First-principles data

formula & symmetry & system & theory & remark & result \\
\hline
pair of neutral Ca and Rh atoms in vacuum & - & lowest electronic state found, the interaction energy over the bare nuclei's repulsion & scalar-relativistic r2SCAN & not checked against measurements & screening function χ at an internuclear separation of 1.2 Å 0.00366; screening function χ at an internuclear separation of 1.3 Å 0.00230; screening function χ at an internuclear separation of 1.4 Å 0.00134; screening function χ at an internuclear separation of 1.5 Å 0.000679; screening function χ at an internuclear separation of 1.6 Å 0.000238; screening function χ at an internuclear separation of 1.8 Å -0.000212 \\
amorphous InGaZnO4 of low density (4.75 g/cm³) & - & Ga atom (bonded to 4 O; 3.99 Å from the defect) at an O vacancy (charge +2; the missing O was bonded to 3 In and 1 Ga; nearest metals In at 2.4 Å, In at 2.6 Å, Ga at 2.7 Å, In at 3.0 Å and Zn at 3.6 Å) & r2SCAN & such values missed their lab check; a learned potential made the glass; the structure isn't a minimum in HSE06; includes a lasting rearrangement of the glass & ⁷¹Ga quadrupolar coupling constant C_Q -25.0 MHz; quadrupolar asymmetry 0.65 \\
TiN(001)/monoclinic HfO$_{2}$(010)/TiN(001) capacitor with excess oxygen (3.7 atoms/nm²) & - & added O atom (bonded to 5 Ti at 2.05 to 2.29 Å; 2.3 Å into the electrode from the electrode's outer plane) at interstitial O (2.3 Å into the electrode from the electrode's outer plane) in a stack & LAK ΔSCF on r2SCAN geometries & atoms' shifts narrowly missed their lab check; one small model of the interface; includes a wider rearrangement of the stack; atoms move off their sites; the shift's zero is unsure by a few tenths of an eV; includes this model's interface dipole & O 1s XPS chemical shift relative to the average binding energy 3–5.5 Å from the metal electrode in defect-free monoclinic HfO$_{2}$(010) -0.23 eV \\
reaction Ni(CH2CHCH)* → Ni* + CH2CHCH* on Ni-terminated δ-Ni2Si(100) (axes b < a < c) & - & - & optB88-vdW//rev-vdW-DF2 & this method puts whole depositions too far uphill & ΔE of reaction with adsorbates at infinite separation 0.01 eV \\
Rh2As & Fm-3m & - & TASK & not checked against measurements & resistivity–mean free path product, constant-λ approximation 10.3 ×10⁻¹⁶ Ω m² \\
bare Ru(0001) slab & - & reaction [C4H10O3P]H* + Hf(NEtMe)4 → [C4H10O3P]Hf(NEtMe)3* + HNEtMe (Hf(NEtMe)4 = tetrakis(ethylmethylamido)hafnium) at a full inhibitor layer of butylphosphonic acid (bound by BuPO3H2 → PC4H10O3* + ½ H2; 5.7 per nm²), less one molecule per cell,, 1.57 nm² cell & r2SCAN+rVV10 & not checked against measurements; a higher saddle may lie on the way; from a constrained structure, not a true saddle; the reference layer relaxed to a lower form & transition-state energy referenced to the reactants at infinite separation 1.40 eV; activation barrier from the adsorbed state 2.09 eV \\
gaseous AlEt2Cl & - & - & PBE0-D3(BJ) & - & μ 2.15 D; HOMO level -7.33 eV; computed HOMO–LUMO gap 6.66 eV; vibrational zero-point energy 343.1 kJ/mol; S° at T = 298 K 403 J/(mol K); harmonic frequency of the strongest IR band 629 1/cm \\
the gas-phase reaction Hf(iPr)4 → HfH(iPr)3 + propene & - & - & transition-state theory on CCSD(T)//PBE0-D3(BJ) & not checked against measurements; the saddle lies below the separated products & lg(k∞/s⁻¹) at T = 200 °C -0.1; lg(k∞/s⁻¹) at T = 300 °C 2.1; lg(k∞/s⁻¹) at T = 400 °C 3.7 \\
gaseous WCl5⁺ & - & singlet, cation of: tungsten pentachloride & ωB97X-D3(BJ) & - & shortest centre–ligand W–Cl bond distance 2.192 Å; center-to-ligand d$_{max}$(W–Cl) 2.232 Å; minimum Cl-W-Cl angle 90 °; max. bond angle Cl-W-Cl 180 ° \\
interstitial H in amorphous In2O3 & - & 180-atom sample no. 1 & HSE06 (relaxed in HSE06) & a learned potential made the glass; not checked against measurements; the RPA puts such levels lower in energy & depth of the (+1/-1) level below the conduction band edge with each charge state at its most stable site and only the hydride counted at -1 -1.43 eV; defect level +1/-1 below E$_{C}$ (positive = below the CBM), with each charge state at its minimum-energy site -0.99 eV \\
gas-phase reaction BH2I → BHI + H & - & - & a collision-limit estimate on CCSD(T)//PBE0-D3(BJ) & not checked against measurements & log10(k∞,max/s⁻¹) at 200 °C -30.7; log10(k∞,max/s⁻¹) at 300 °C -22.4; log10(k∞,max/s⁻¹) at 400 °C -16.5 \\
substrate-free HfO$_{2}$ film 16 cation layers thick, cut parallel to the (110) plane of the monoclinic P21/c crystal & - & bare & r2SCAN+rVV10 & not checked against measurements & interlayer separation Δz between cation planes 1 and 2 (plane 1 at the surface, two-face average) 1.259 Å; interlayer separation Δz between cation planes 2 and 3 (plane 1 at the surface, two-face average) 2.249 Å; interlayer separation Δz between cation planes 3 and 4 (plane 1 at the surface, two-face average) 1.440 Å; interlayer separation Δz between cation planes 4 and 5 (plane 1 at the surface, two-face average) 2.132 Å; interlayer separation Δz between cation planes 5 and 6 (plane 1 at the surface, two-face average) 1.491 Å; interlayer separation Δz between cation planes 6 and 7 (plane 1 at the surface, two-face average) 2.108 Å \\
amorphous In-Ga-Zn oxide (In:Ga:Zn = 4:1:1) & - & Ga atom (bonded to 4 O; 2.84 Å from the defect) at interstitial H (charge -1; as a hydroxyl; nearest metals In at 2.6 Å, In at 2.6 Å, Zn at 2.7 Å, In at 2.8 Å and In at 2.8 Å) & r2SCAN & such values missed their lab check; a learned potential made the glass; metals trap two of the electrons, and in HSE06 such forms are almost never as stable as charge +1 & ⁷¹Ga quadrupolar coupling constant C_Q 10.5 MHz; quadrupolar asymmetry 0.41 \\
Sn→Al substitution (Sn in place of Al) at the Σ3 (112)[1$\bar{1}$0] symmetric tilt GB in CsCl-structure RuAl & - & one solute atom per 0.87 nm² & RPBE & not checked against measurements & ΔE$_{seg}$ for the lowest-energy segregation site, bulk RuAl substitutional reference (negative = attractive) -0.12 eV \\
α-Ge & - & monovacancy (V$_\text{Ge}$), net spin 1 μB at charge -1 and 2 μB at charge -2, in a metastable form at charge -1 & HSE06 & the spin is unsure; less sure for a partly filled level; depends on the cell's size & ΔQ (-1/-2) 1.10 amu^½ Å; maximum atomic displacement between charge states -1 and -2 0.04 Å \\
polar orthorhombic (Pca2_1) Hf$_{0.5}$Zr$_{0.5}$O$_{2}$, Y on 6.25% of cation sites, Ge on 3.12% of cation sites, compensating O vacancies on 1.56% of O sites & - & stress-free, one quasi-random Zr15Hf14Y2GeO63 cell, single domain, axis 1 the long one and 3 along the polarization as counted from fluorite & PBEsol & not checked against measurements & stiffness coefficient C11 315 GPa; stiffness coefficient C22 371 GPa; stiffness coefficient C33 366 GPa; stiffness coefficient C23 124 GPa; stiffness coefficient C13 100 GPa; stiffness coefficient C12 131 GPa \\